a search for hops corrected in HSE06 (with a learned potential, which alone relaxed some or all structures) gives manganese tungsten oxide in P2/c a HSE06 migration barrier of interstitial Cu along the lowest-energy path of 0.212 eV.
HSE06 (on a learned potential's structures, which DFT didn't relax again where its forces were small, with any size correction from that potential's own relaxations, and in HSE06's lattice) gives BaW2O6 in C2/m a HSE06 migration barrier of interstitial Cu along the lowest-energy path of 0.495 eV.
HSE06 (on a learned potential's structures, which DFT didn't relax again where its forces were small, with any size correction from that potential's own relaxations, and in HSE06's lattice) predicts that MgInGaO₄ in R3m has a HSE06 migration barrier of interstitial Cu along the lowest-energy path of 0.15 eV.
HSE06 (on a learned potential's structures, which DFT didn't relax again where its forces were small, with any size correction from that potential's own relaxations, and in HSE06's lattice) predicts that La₃SnN₂ in Pmmn (remark: here with no correction for the supercell's size) has a HSE06 migration barrier of interstitial Cu along the lowest-energy path of 0.318 eV.
a search for hops corrected in HSE06 (with a learned potential, which alone relaxed some or all structures) predicts that ordered Ga₀.₇₅Al₀.₂₅N in Pm has a HSE06 migration barrier of interstitial Cu along the lowest-energy path of 0.728 eV.
HSE06 (on a learned potential's structures, which DFT didn't relax again where its forces were small, with any size correction from that potential's own relaxations, and in HSE06's lattice) gives cubic barium metastannate in Pm-3m a HSE06 migration barrier of interstitial Cu along the lowest-energy path of 1.609 eV.
HSE06 (on a learned potential's structures, which DFT didn't relax again where its forces were small, with any size correction from that potential's own relaxations, and in HSE06's lattice) predicts that Ca₂BiVO₆ in Cmc2₁ (ion: Cu, by: interstitial, directions: 1) has a HSE06 migration barrier of interstitial Cu along the lowest-energy path of 0.359 eV.
a search for hops corrected in HSE06 (with a learned potential, which alone relaxed some or all structures) predicts that SrAl2O4 in P21/c (ion: Cu, by: interstitial, directions: 1) has a HSE06 migration barrier of interstitial Cu along the lowest-energy path of 1.927 eV.